PBE0-D3(BJ) predicts that gaseous ZnMe(acac) (acac: acetylacetonato) has a r(Zn-C) between the central atom and the ligand of 1.929 angstrom, a r(Zn-O) between the central atom and the ligand of 1.946 angstrom, a central Zn atomic charge from intrinsic atomic orbitals of 1.35 e and a q(Zn) of the central atom from Bader analysis of 1.08 e.
r2SCAN-D4//ωB97X-D3(BJ) predicts that the gas-phase reaction HN(CH3)2 + cyclo[OSiH2OSiH2OSiH2] → CH3N(CH3)SiH2OSiH2OSiH2OH (second reactant: a molecular model of a siloxane ring of three Si; surface modeled: silica) (remark: not checked against measurements) has a ΔH‡(298 K) relative to separated reactants on the singlet surface of 73.3 kJ mol⁻¹.
r2SCAN predicts that an O atom (bonded to 1 In and 3 Zn at 1.97 to 2.13 Å) in amorphous InGaZnO_x (In/Ga/Zn molar ratio 5/1/6) (defect-free, melt-quenched sample 4) (remark: such values missed their lab check; a learned potential made the glass) has an oxygen-17 quadrupolar coupling C_Q of 3.02 MHz and an asymmetry parameter η of the electric field gradient tensor of 0.38.
rev-vdW-DF2 predicts that CH<sub>3</sub>C(O)O* → CH<sub>2</sub>C(O)O* + H* on Ru(10-15) (remark: this method missed its lab check) has a forward activation barrier from the adsorbed reactant of 0.95 eV.
scalar-relativistic r2SCAN gives a single gas-phase pair of neutral As and Se atoms (most stable electronic state found, E = 0 for the dissociated atoms) (remark: not checked against measurements) an interatomic potential at 0.25 Å of 11342.3 eV, an interatomic potential at 0.3 Å of 7350.1 eV, an interatomic potential at 0.35 Å of 4889.1 eV, an interatomic potential at 0.4 Å of 3414.0 eV, an interatomic potential at 0.45 Å of 2441.9 eV and an interatomic potential at 0.5 Å of 1777.5 eV.
transition-state theory on PBEsol with r2SCAN+rVV10's prefactor gives a single Mo adatom at a close-packed step, with Sb in every second site of its edge, of Mo(110) (remark: the same calculation in r2SCAN+rVV10 missed its lab check on barriers; the adatom is metastable, as it's lower once it enters or rearranges the surface; the added element's arrangement is assumed) a per-path rate constant for interlayer hopping down the step at 25 °C of 1.2e-40 s⁻¹, a per-path rate constant for interlayer hopping down the step at 100 °C of 4.3e-30 s⁻¹, a per-path rate constant for interlayer hopping down the step at 250 °C of 4.6e-18 s⁻¹ and a per-path rate constant for interlayer hopping down the step at 400 °C of 2.1e-11 s⁻¹.
r2SCAN gives a Ga atom (bonded to 4 O; 3.66 Å from the defect) at interstitial H (charge -1; as H on metal; nearest metals Zn at 1.7 Å, Ga at 1.7 Å, Ga at 3.1 Å, Ga at 3.4 Å and Zn at 3.5 Å) in amorphous InGaZnO_x (In/Ga/Zn molar ratio 2/2/1) (remark: such values missed their lab check; a learned potential made the glass; usually not the lowest form at this charge) a C_Q(⁷¹Ga) of 16.0 MHz and an asymmetry parameter η of the electric field gradient tensor of 0.58.
HSE06 predicts that F replacing Se (FSe) in monoclinic As<sub>2</sub>Se<sub>3</sub> (4e position, CN = 2 (As), average neighbour distance 2.41 Å) has a F–As nearest-neighbour bond length for charge +1 of 1.77 angstrom, an off-center displacement of F (charge state +1) of 0.66 angstrom, a F–As nearest-neighbour bond length for charge 0 of 1.77 angstrom, an off-center displacement of F (charge state 0) of 0.69 angstrom, a F–As nearest-neighbour bond length for charge -1 of 1.79 angstrom and an off-center displacement of F (charge state -1) of 1.17 angstrom.
PBE0-D3(BJ)//ωB97X-D3(BJ) predicts that the gas-phase ligand exchange MoCp(CO)2(NO) + AlH3 → MoH(CO)2(NO) + AlH2Cp (remark: not checked against measurements) has a 298 K reaction enthalpy of 221.1 kJ mol⁻¹.
PBEsol gives Lu-doped rocksalt Al<sub>0.83</sub>Sc<sub>0.17</sub>N with 8.33% of the cation sites substituted (0 GPa, Al<sub>36</sub>Sc<sub>8</sub>Lu<sub>4</sub>N<sub>48</sub> quasirandom supercell, single configuration) (remark: the same calculation in r2SCAN+rVV10 missed its lab check) a relative energy with respect to the wurtzite phase of 121.0 meV per formula unit.
r2SCAN predicts that an O atom (bonded to 1 In and 2 Zn; 3.87 Å from the defect) at interstitial H (charge -1; as a hydroxyl; nearest metals Zn at 2.6 Å, In at 2.6 Å, In at 2.7 Å, Ga at 3.0 Å and Ga at 3.1 Å) in amorphous InGaZnO_x (In/Ga/Zn molar ratio 1/3/2) (remark: not checked against measurements; a learned potential made the glass; metals trap two of the electrons, and in HSE06 such forms are almost never as stable as charge +1; without the cell's charged background, about 0.2 eV higher per unit of positive charge; with the core hole its sign may differ) has an initial-state O 1s binding energy relative to the average for oxygen in the defect-free film of -0.46 eV and an O 1s binding energy shift in the initial-state approximation, relative to the same atom without the defect of -0.29 eV.
ωB97M(2)//PBE0-D3(BJ) gives the gas-phase reaction Sn(tBu)Cl3 → SnCl3 + tBu a DH_298 (bond dissociation enthalpy) of 269.4 kJ mol⁻¹.
ωB97M-V//ωB97X-D3(BJ) predicts that the gas-phase silylation In(CH3)3 + SiH4 → In(SiH3)(CH3)2 + CH4 has an Eckart tunneling correction factor for the highest transition state at 100 °C of 7.3, an Eckart tunneling correction factor for the highest transition state at 200 °C of 2.9, an Eckart tunneling correction factor for the highest transition state at 300 °C of 2 and an Eckart tunneling correction factor for the highest transition state at 400 °C of 1.6.
r2SCAN+rVV10 predicts that (Be, Zr)-codoped w-AlN with Be on 16.7% and Zr on 16.7% of cation sites (stress-free, Al<sub>32</sub>Be<sub>8</sub>Zr<sub>8</sub>N<sub>48</sub> SQS supercell, one configuration, monodomain) (remark: this method missed its lab check) has a 33 component of the piezoelectric strain tensor d of 13.3 pm/V, a 31 component of the piezoelectric strain tensor d of -4.9 pm/V, a 15 component of the piezoelectric strain tensor d of -1.4 pm/V and a d33,f piezo coefficient of a clamped thin film (c-axis direction) of 8.64 pm/V.
PBE0-D3(BJ) gives the gas-phase reaction Nb(O)H3 → Nb(O)H2 + H (remark: not checked against measurements) a DH_298 (bond dissociation enthalpy) of 276.3 kJ mol⁻¹ and an entropy of reaction at 298 K and 1 bar of 126 J/(mol K).
PBEsol predicts that Ti3AuH3 in Pm-3n (r2SCAN structure) has a product of bulk resistivity and electron mean free path, ρ₀λ, for constant mean free path of 15.0 ×10⁻¹⁶ Ω m².
ωB97M-V//ωB97X-D3(BJ) gives the gas-phase reaction HfCpCl3 + Si(OCH3)(OSiH3)3 → Hf(OSi(OSiH3)3)CpCl2 + CH3Cl (second reactant: a molecular model of a methoxy group; surface modeled: silica) an Eckart tunneling correction factor for the highest transition state at 100 °C of 1.3, an Eckart tunneling correction factor for the highest transition state at 200 °C of 1.2, an Eckart tunneling correction factor for the highest transition state at 300 °C of 1.1 and an Eckart tunneling correction factor for the highest transition state at 400 °C of 1.1.
HSE06 on r2SCAN geometries predicts that an O atom (bonded to 3 Ga; 2.43 Å from the defect) at an O vacancy (charge +2; the missing O was bonded to 4 Ga; nearest metals Ga at 1.9 Å, Ga at 2.1 Å, Ga at 2.4 Å, Ga at 2.6 Å and Ga at 3.1 Å) in amorphous Ga<sub>2</sub>O<sub>3</sub> (remark: such values missed their lab check; a learned potential made the glass) has an oxygen-17 quadrupolar coupling C_Q of 6.48 MHz.
RPBE//rev-vdW-DF2 predicts that the reaction CH3CH(CH3)CH3* → CH3CH(CH2)CH3* + H* on Al/Ni-terminated NiAl(110) has a transition-state energy referenced to the vapor-phase reactant of 1.84 eV.
r2SCAN+rVV10 gives dichloro(tetramethylethylenediamine)cobalt adsorbed on hydroxylated α-Al2O3(0001), with 15.3 bridging OH per nm² (undissociated, 0.73 molecules/nm²) (remark: not checked against measurements) an adsorption energy E<sub>ads</sub> (negative = exothermic) of -1.11 eV.
transition-state theory on rev-vdW-DF2//r2SCAN+rVV10 gives the reaction [CH3O3S]* + Mo(CO)6 → [CH3O3S]Mo(CO)5* + CO at a full inhibitor layer of methanesulfonic acid (bound by MeSO3H → CH3SO3* + ½ H2; 6.1 per nm²) on bare W(110) (1.48 nm² cell, gas at 10 Pa) (remark: not checked against measurements; with estimated vibrations) an Arrhenius activation energy for reaction from the adsorbed state (250 °C) of 1.21 eV, a common logarithm of the forward reaction rate coefficient (per second, from the adsorbed state) at 250 °C of -1.7, a log10 of the rate constant of the reverse reaction in s⁻¹ at 250 °C of 8.7 and a log10 of the reaction probability at 250 °C of -16.4.
r2SCAN+rVV10 predicts that cation-deficient wurtzite Al<sub>0.67</sub>Sc<sub>0.33</sub>N with 6.25% of cation sites vacant to compensate Si on 18.8% of cation sites (stress-free, Al<sub>20</sub>Sc<sub>16</sub>Si<sub>9</sub>N<sub>48</sub> SQS supercell, one configuration, monodomain) has a clamped-ion contribution to the piezoelectric constant e33 of -0.46 C/m², a relaxed-ion minus clamped-ion piezoelectric constant e33 of 3.03 C/m² and an elastic constant C33 without internal-strain relaxation of 386 GPa.
PBE0-D3(BJ)//ωB97X-D3(BJ) gives the exit-channel complex of the gas-phase WF<sub>6</sub> + BH<sub>3</sub> → WHF<sub>5</sub> + BH<sub>2</sub>F ligand exchange (multiplicity = 1) (remark: not checked against measurements) an enthalpy change from the free reactants at 298 K of -48.0 kJ mol⁻¹.
r2SCAN on r2SCAN+rVV10 geometries gives a surface N atom (bonded to 2 H and Si, and to In of the adsorbate; donating 2 H bonds to N; 0.1 Å below the adsorbate-free surface's top heavy atom) beside intact adsorbed InCl3 on β-Si<sub>3</sub>N<sub>4</sub>(0001) surface with 6.0 NH<sub>2</sub> and 6.0 NH groups per nm² (0.67 nm⁻² coverage) a net Bader charge of the nitrogen atom in the ground state of -1.63 e and a QTAIM charge of N in the presence of the core hole, including the hole's charge of -1.45 e.